First-principles data

When orthorhombic SrPtCuAl₅ [Imm2] is calculated with r²SCAN, the bulk modulus B_0 is 88 GPa. When monoclinic Hg₃TeSe₂ [Cc] is calculated with r²SCAN+rVV10, the stiffness coefficient c11 is 71.1 GPa, the stiffness coefficient c12 is 40.3 GPa, the stiffness coefficient c13 is 36.0 GPa, the stiffness coefficient c22 is 70.3 GPa, the stiffness coefficient c23 is 36.4 GPa and the stiffness coefficient c33 is 75.0 GPa.